{"formula": "beta-lead(II) oxide", "sg": "Pbcm, orthorhombic", "case": "hole carriers", "xc": "HSE06 + SOC", "Seebeck coefficient at 300 K (doping 1e+18 per cm³) [μV/K]": 736, "Seebeck coefficient at 300 K (doping 1e+19 per cm³) [μV/K]": 538, "Seebeck coefficient at 300 K (doping 1e+20 per cm³) [μV/K]": 340, "Seebeck coefficient at 300 K (doping 1e+21 per cm³) [μV/K]": 147}
{"formula": "SrGa4O7", "sg": "Pmn21", "case": "holes", "xc": "r2SCAN + SOC", "remark": "The holes are so heavy that they may hop rather than move in bands, which the calculation assumes", "Seebeck coefficient at 300 K (doping 1e+18 per cm³) [μV/K]": 753, "Seebeck coefficient at 300 K (doping 1e+19 per cm³) [μV/K]": 555, "Seebeck coefficient at 300 K (doping 1e+20 per cm³) [μV/K]": 356, "Seebeck coefficient at 300 K (doping 1e+21 per cm³) [μV/K]": 153}
{"formula": "BaLa2O4", "sg": "Fd-3m", "case": "holes", "xc": "r2SCAN + SOC", "Seebeck coefficient at 300 K (doping 1e+18 per cm³) [μV/K]": 682, "Seebeck coefficient at 300 K (doping 1e+19 per cm³) [μV/K]": 484, "Seebeck coefficient at 300 K (doping 1e+20 per cm³) [μV/K]": 296, "Seebeck coefficient at 300 K (doping 1e+21 per cm³) [μV/K]": 138}
{"formula": "lanthanum yttrium oxide (La₃YO₆)", "sg": "Ia3̄, cubic", "case": "hole carriers", "xc": "r2SCAN + SOC", "Seebeck coefficient at 300 K (doping 1e+18 per cm³) [μV/K]": 553, "Seebeck coefficient at 300 K (doping 1e+19 per cm³) [μV/K]": 357, "Seebeck coefficient at 300 K (doping 1e+20 per cm³) [μV/K]": 177, "Seebeck coefficient at 300 K (doping 1e+21 per cm³) [μV/K]": 56}
{"formula": "cesium tribromide (CsBr₃)", "sg": "Pnma, orthorhombic", "case": "hole carriers", "xc": "r2SCAN + SOC", "Seebeck coefficient at 300 K (doping 1e+18 per cm³) [μV/K]": 710, "Seebeck coefficient at 300 K (doping 1e+19 per cm³) [μV/K]": 511, "Seebeck coefficient at 300 K (doping 1e+20 per cm³) [μV/K]": 314, "Seebeck coefficient at 300 K (doping 1e+21 per cm³) [μV/K]": 123}
{"formula": "Ga4SbAs3", "sg": "P-43m", "case": "electrons", "xc": "HSE06 + SOC", "Seebeck coefficient at 300 K (doping 1e+18 per cm³) [μV/K]": -155, "Seebeck coefficient at 300 K (doping 1e+19 per cm³) [μV/K]": -50, "Seebeck coefficient at 300 K (doping 1e+20 per cm³) [μV/K]": -49}
{"formula": "LaCN₂F", "sg": "Cmcm, orthorhombic", "case": "electron carriers", "xc": "r2SCAN + SOC", "Seebeck coefficient at 300 K (doping 1e+18 per cm³) [μV/K]": -486, "Seebeck coefficient at 300 K (doping 1e+19 per cm³) [μV/K]": -291, "Seebeck coefficient at 300 K (doping 1e+20 per cm³) [μV/K]": -119, "Seebeck coefficient at 300 K (doping 1e+21 per cm³) [μV/K]": -32}
{"formula": "barium hafnium oxide (Ba₂HfO₄)", "sg": "I4/mmm, tetragonal", "case": "electron carriers", "xc": "r2SCAN + SOC", "Seebeck coefficient at 300 K (doping 1e+18 per cm³) [μV/K]": -419, "Seebeck coefficient at 300 K (doping 1e+19 per cm³) [μV/K]": -227, "Seebeck coefficient at 300 K (doping 1e+20 per cm³) [μV/K]": -81, "Seebeck coefficient at 300 K (doping 1e+21 per cm³) [μV/K]": -46}
{"formula": "GaSrSbO₅", "sg": "C2/c, monoclinic", "case": "electron carriers", "xc": "HSE06 + SOC", "Seebeck coefficient at 300 K (doping 1e+18 per cm³) [μV/K]": -357, "Seebeck coefficient at 300 K (doping 1e+19 per cm³) [μV/K]": -172, "Seebeck coefficient at 300 K (doping 1e+20 per cm³) [μV/K]": -49}
{"formula": "half-Heusler zirconium nickel tin", "sg": "F4̄3m, cubic", "case": "electron carriers", "xc": "r2SCAN + SOC", "remark": "The undoped crystal's own electrons and holes change the coefficient by 10 μV/K or more up to 10¹⁸ per cm³ at 600 K and up to 10¹⁹ at 900 K, and the second set's often at heavier doping and lower temperature too. Those values hang on the gap, and on giving electrons and holes the same relaxation time. HSE06 gives these bands a gap of 0.58 eV", "Seebeck coefficient at 300 K (doping 1e+18 per cm³) [μV/K]": -563, "Seebeck coefficient at 300 K (doping 1e+19 per cm³) [μV/K]": -366, "Seebeck coefficient at 300 K (doping 1e+20 per cm³) [μV/K]": -178, "Seebeck coefficient at 300 K (doping 1e+21 per cm³) [μV/K]": -50}
{"formula": "NaKGeO₃", "sg": "Pna2₁, orthorhombic", "case": "hole carriers", "xc": "HSE06 + SOC", "remark": "The holes are so heavy that they may hop rather than move in bands, which the calculation assumes", "Seebeck coefficient at 300 K (doping 1e+18 per cm³) [μV/K]": 775, "Seebeck coefficient at 300 K (doping 1e+19 per cm³) [μV/K]": 576, "Seebeck coefficient at 300 K (doping 1e+20 per cm³) [μV/K]": 378, "Seebeck coefficient at 300 K (doping 1e+21 per cm³) [μV/K]": 179}
{"formula": "yttrium oxycyanamide (Y₂O₂(CN₂))", "sg": "P3̄m1, trigonal", "case": "electron carriers", "xc": "HSE06 + SOC", "Seebeck coefficient at 300 K (doping 1e+18 per cm³) [μV/K]": -467, "Seebeck coefficient at 300 K (doping 1e+19 per cm³) [μV/K]": -272, "Seebeck coefficient at 300 K (doping 1e+20 per cm³) [μV/K]": -108, "Seebeck coefficient at 300 K (doping 1e+21 per cm³) [μV/K]": -34}
{"formula": "scandium aluminate (ScAlO₃)", "sg": "P2₁/m, monoclinic", "case": "hole carriers", "xc": "HSE06 + SOC", "Seebeck coefficient at 300 K (doping 1e+18 per cm³) [μV/K]": 749, "Seebeck coefficient at 300 K (doping 1e+19 per cm³) [μV/K]": 550, "Seebeck coefficient at 300 K (doping 1e+20 per cm³) [μV/K]": 354, "Seebeck coefficient at 300 K (doping 1e+21 per cm³) [μV/K]": 167}
{"formula": "zinc triflate (ZnC₂S₂O₆F₆)", "sg": "R3̄, rhombohedral", "case": "hole carriers", "xc": "HSE06 + SOC", "Seebeck coefficient at 300 K (doping 1e+18 per cm³) [μV/K]": 750, "Seebeck coefficient at 300 K (doping 1e+19 per cm³) [μV/K]": 552, "Seebeck coefficient at 300 K (doping 1e+20 per cm³) [μV/K]": 353, "Seebeck coefficient at 300 K (doping 1e+21 per cm³) [μV/K]": 152}
{"formula": "potassium calcium chloride (KCaCl₃)", "sg": "Pm3̄m, cubic", "case": "hole carriers", "xc": "r2SCAN + SOC", "Seebeck coefficient at 300 K (doping 1e+18 per cm³) [μV/K]": 735, "Seebeck coefficient at 300 K (doping 1e+19 per cm³) [μV/K]": 537, "Seebeck coefficient at 300 K (doping 1e+20 per cm³) [μV/K]": 340, "Seebeck coefficient at 300 K (doping 1e+21 per cm³) [μV/K]": 149}
{"formula": "barium aluminum niobium oxide (BaAlNbO₅)", "sg": "C2/c, monoclinic", "case": "electron carriers", "xc": "r2SCAN + SOC", "Seebeck coefficient at 300 K (doping 1e+18 per cm³) [μV/K]": -718, "Seebeck coefficient at 300 K (doping 1e+19 per cm³) [μV/K]": -519, "Seebeck coefficient at 300 K (doping 1e+20 per cm³) [μV/K]": -322, "Seebeck coefficient at 300 K (doping 1e+21 per cm³) [μV/K]": -128}
{"formula": "antiperovskite PbSr₃O", "sg": "Pm3̄m, cubic", "case": "electron carriers", "xc": "r2SCAN + SOC", "remark": "The undoped crystal's own electrons and holes change the coefficient by 10 μV/K or more up to 10¹⁹ per cm³ at 300 K, up to 10²⁰ at 600 K and up to 10²⁰ at 900 K, and the second set's often at heavier doping and lower temperature too. Those values, of which some even have their sign reversed, hang on the gap, and on giving electrons and holes the same relaxation time. r2SCAN usually makes a gap too narrow. HSE06 gives these bands a gap of 0.02 eV", "Seebeck coefficient at 300 K (doping 1e+18 per cm³) [μV/K]": -25, "Seebeck coefficient at 300 K (doping 1e+19 per cm³) [μV/K]": -159, "Seebeck coefficient at 300 K (doping 1e+20 per cm³) [μV/K]": -67, "Seebeck coefficient at 300 K (doping 1e+21 per cm³) [μV/K]": -23}
{"formula": "neodymium indium carbide (Nd₃InC)", "sg": "Pm3̄m, cubic", "case": "hole carriers", "xc": "r2SCAN + SOC", "remark": "The undoped crystal's own electrons and holes change the coefficient by 10 μV/K or more up to 10²¹ per cm³ at 300 K, up to 10²¹ at 600 K and up to 10²¹ at 900 K, and the second set's often at heavier doping and lower temperature too. Those values hang on the overlap, and on giving electrons and holes the same relaxation time. r2SCAN can close a real gap. In the DFT code and without spin-orbit coupling, HSE06 gives these bands no gap", "Seebeck coefficient at 300 K (doping 1e+18 per cm³) [μV/K]": 13, "Seebeck coefficient at 300 K (doping 1e+19 per cm³) [μV/K]": 14, "Seebeck coefficient at 300 K (doping 1e+20 per cm³) [μV/K]": 20, "Seebeck coefficient at 300 K (doping 1e+21 per cm³) [μV/K]": 45}
{"formula": "calcium tungsten oxide (Ca₂W₃O₈)", "sg": "Cm, monoclinic", "case": "electron carriers", "xc": "HSE06 + SOC", "Seebeck coefficient at 300 K (doping 1e+18 per cm³) [μV/K]": -751, "Seebeck coefficient at 300 K (doping 1e+19 per cm³) [μV/K]": -552, "Seebeck coefficient at 300 K (doping 1e+20 per cm³) [μV/K]": -354, "Seebeck coefficient at 300 K (doping 1e+21 per cm³) [μV/K]": -159}
{"formula": "Sr2WN3", "sg": "P-1", "case": "electrons", "xc": "r2SCAN + SOC", "remark": "The undoped crystal's own electrons and holes change the coefficient by 10 μV/K or more up to 10¹⁸ per cm³ at 900 K, and the second set's often at heavier doping and lower temperature too. Those values hang on the gap, and on giving electrons and holes the same relaxation time. r2SCAN usually makes a gap too narrow. HSE06 gives these bands a gap of 1.71 eV", "Seebeck coefficient at 300 K (doping 1e+18 per cm³) [μV/K]": -520, "Seebeck coefficient at 300 K (doping 1e+19 per cm³) [μV/K]": -324, "Seebeck coefficient at 300 K (doping 1e+20 per cm³) [μV/K]": -145, "Seebeck coefficient at 300 K (doping 1e+21 per cm³) [μV/K]": -37}
{"formula": "CuAu-ordered copper indium sulfide", "sg": "P4̄m2, tetragonal", "case": "hole carriers", "xc": "r2SCAN + SOC", "remark": "The undoped crystal's own electrons and holes change the coefficient by 10 μV/K or more up to 10¹⁹ per cm³ at 600 K and up to 10²⁰ at 900 K, and the second set's often at heavier doping and lower temperature too. Those values, of which some even have their sign reversed, hang on the gap, and on giving electrons and holes the same relaxation time. r2SCAN usually makes a gap too narrow. HSE06 gives these bands a gap of 1.12 eV", "Seebeck coefficient at 300 K (doping 1e+18 per cm³) [μV/K]": 587, "Seebeck coefficient at 300 K (doping 1e+19 per cm³) [μV/K]": 397, "Seebeck coefficient at 300 K (doping 1e+20 per cm³) [μV/K]": 218, "Seebeck coefficient at 300 K (doping 1e+21 per cm³) [μV/K]": 76}
{"formula": "cesium gold sulfide (CsAu₃S₂)", "sg": "P3̄m1, trigonal", "case": "hole carriers", "xc": "r2SCAN + SOC", "Seebeck coefficient at 300 K (doping 1e+18 per cm³) [μV/K]": 501, "Seebeck coefficient at 300 K (doping 1e+19 per cm³) [μV/K]": 305, "Seebeck coefficient at 300 K (doping 1e+20 per cm³) [μV/K]": 129, "Seebeck coefficient at 300 K (doping 1e+21 per cm³) [μV/K]": 37}
{"formula": "SnNb3S6", "sg": "P6322", "case": "electrons", "xc": "HSE06 + SOC", "Seebeck coefficient at 300 K (doping 1e+18 per cm³) [μV/K]": 12, "Seebeck coefficient at 300 K (doping 1e+19 per cm³) [μV/K]": 12, "Seebeck coefficient at 300 K (doping 1e+20 per cm³) [μV/K]": 12, "Seebeck coefficient at 300 K (doping 1e+21 per cm³) [μV/K]": 15}
{"formula": "barium hydride (BaH₂)", "sg": "Pnma, orthorhombic", "case": "electron carriers", "xc": "HSE06 + SOC", "Seebeck coefficient at 300 K (doping 1e+18 per cm³) [μV/K]": -553, "Seebeck coefficient at 300 K (doping 1e+19 per cm³) [μV/K]": -356, "Seebeck coefficient at 300 K (doping 1e+20 per cm³) [μV/K]": -171, "Seebeck coefficient at 300 K (doping 1e+21 per cm³) [μV/K]": -50}